crystal  symmetry  system  lab value  method  result
nickel indium oxide Ni4InO8  R-3m  (01-12) surface plane  -  DFT (r2SCAN)  surface energy 0.89 J/m²
magnesium manganese fluoride MgMnF6  R-3  -  -  r2SCAN+U  shear modulus of elasticity 38 GPa; E 82 GPa
neodymium chromium boride NdCrB4  Cmmm  (110) surface plane  -  DFT (r2SCAN)  workfunction 3.68 eV
WOs2Ir intermetallic  Cmcm  -  -  DFT (r2SCAN)  volume per atom 14.4 Å3/atom
yttrium nickel oxide Y2Ni2O7  Fd-3m  (211) surface plane, no spin  -  DFT (r2SCAN)  workfunction 5.20 eV
Bi2Se2S  R-3m  -  -  DFT (r2SCAN)  volume per atom 29.2 Å3/atom
Ga2AlAs3  Cmc21  (100) surface  -  DFT (r2SCAN)  surface energy 0.62 J/m²
scandium hafnium boride Sc2HfB6  R-3m  -  -  DFT (r2SCAN)  calculated bandgap 0.00 eV
magnesium vanadium oxide Mg4VO5  I4/m  -  -  r2SCAN+DMFT at 600 K with no U on the anions, paramagnetic, at long wavelengths  long-wavelength index of refraction from dynamical mean-field theory 1.79
gadolinium oxide Gd2O3  C2/m  -  Gd2O3 (Ia-3): formation enthalpy -1819.6 kJ/mol, or -3.7718 eV/atom (298.15 K)  DFT (r2SCAN)  ΔE_f -3.69 eV/atom
PbBi3  R3m  no spin  -  r2SCAN+rVV10  theoretical density 10.18 g cm⁻³; E_coh 2.64 eV/atom; DOS at the Fermi level 0.592 per eV per atom
iron gallium telluride Fe3GaTe2  P63/mmc  double counting: fixed, bands: r2scan, kelvin: 600, wavelength: 5000  -  r2SCAN+DMFT at 600 K with no U on the anions and a fixed double counting  E_g from paramagnetic DMFT optics 0.0 eV; reflectance at a wavelength of 5000 nm from dynamical mean-field theory 74 %; α(5000 nm) from DMFT 18.4 per μm; ratio of DMFT to DFT optical spectral weight up to 0.5 eV 70 %; DMFT solar absorptance of a flat surface 53 %; T_vis of a 10 nm metal film from DMFT 38 %
MgAs2Te2Se2  R-3m  temperature: 300, bands: hse06, carriers: electrons, doping: 19  -  strained cells' stresses (r2SCAN+rVV10)  longitudinal modulus M passed to AMSET 68 GPa
CsVW2N6  I41/a  temperature: 300  -  Boltzmann equation in r2SCAN  average κ_L at 300 K (BTE, r2SCAN) 0.68 W/(m K); r2SCAN BTE phonon thermal conductivity κ_ph in the direction of poorest heat conduction at 300 K 0.63 W/(m K); lattice thermal conductivity anisotropy ratio κ_max/κ_min at 300 K (BTE, r2SCAN) 1.27; mode-averaged phonon linewidth normalized by frequency at 300 K with the r2SCAN meta-GGA 6.9 %; off-diagonal share of κ_lat at 300 K with the r2SCAN meta-GGA 76 %
lanthanum copper oxide La3Cu2O6  I4/mmm  -  -  r2SCAN, from the optical spectrum  free-carrier plasma frequency ω_p 2.79 eV
yttrium copper silicide YCuSi  P63/mmc  -  -  DFT (r2SCAN)  shear modulus of elasticity 61 GPa; E 151 GPa